Task: estimate the PBEsol result for monoclinic Nb₂AsP (Cm, monoclinic).
Answer: ΔHf -0.92 eV/atom

Q: What does r2SCAN give for sphalerite-type cadmium(II) selenide (remark: doubtful: it includes the strain energy of another functional's geometry)?
A: The ΔHf is -0.75 eV/atom.
When CdSe (P63mc) is measured, the formation enthalpy is -144.8 kJ/mol, or -0.7504 eV/atom.

Q: What does PBE give for monoclinic Nb₃Mo₄ (C2/m, monoclinic)?
A: The ΔHf is -0.12 eV/atom.

Task: estimate the PET-MAD-S 1.6 (machine-learned potential) result for trigonal Ta₃Nb₃CN₂ (P3, trigonal).
Answer: ΔHf -0.94 eV/atom

Q: What does PBE+D4 give for orthorhombic Hg₂SeTe (Pmc2₁, orthorhombic) (remark: doubtful: it includes the strain energy of another functional's geometry)?
A: The ΔHf is -0.10 eV/atom.

Task: estimate the PET-OMat-S+D3(BJ) (machine-learned potential) result for InGaSe3 (R3m).
Answer: ΔHf -0.52 eV/atom

Q: What does MACE-MPA-0 (machine-learned potential) give for TiNiSi (P-62m) (remark: doubtful: it relaxed to a cell whose proportions differ from the given one's by over 8%)?
A: The ΔHf is -0.69 eV/atom.

Q: What does PBE give for monoclinic Sc₂TaNbRu₄Si₄ (Pm, monoclinic)?
A: The ΔHf is -0.76 eV/atom.